Simulation summary

Al₂PtPd in P4/mmm, no. 123
functional: DFT (PBEsol)
elastic constant C13: 172.5 GPa
elastic constant C33: 213.4 GPa
elastic constant C44: 88.47 GPa
Drude plasma energy (mean over directions): 7.764 eV
Drude plasma energy (in the basal plane): 7.841 eV
resistivity times mean free path, ρλ (mean over directions): 8.315 10⁻¹⁶ Ω m²

CdTl₂SiSe₄ in I4̄2m, no. 121
functional: DFT (PBEsol)
elastic constant C13: 18.74 GPa
elastic constant C33: 77.15 GPa
elastic constant C44: 9.58 GPa
Poisson's ratio (Hill average): 0.328
longitudinal speed of sound in a polycrystal: 2.613 km/s
transverse speed of sound in a polycrystal: 1.323 km/s